crystal	space group	system	method	result
ordered Cs0.25Rb0.75F	Pm-3m, cubic	-	PBEsol	incompressibility 28 GPa
AlBP2	R3m	+2% uniaxial strain along [11-20]	GW (G0W0@PBE)	calculated minimum direct band gap 2.105 eV